Computed values

* α-Mn2O4Si: HSE06+D3 (remark: D3 may have made this false) calculated band gap 3.84 eV
* rock-salt CHf: DFT-PBE elastic constant C33 499 GPa, elastic constant C44 171 GPa, elastic constant C66 171 GPa [experiment: C44 = 180 GPa (B1 NaCl, 298 K)]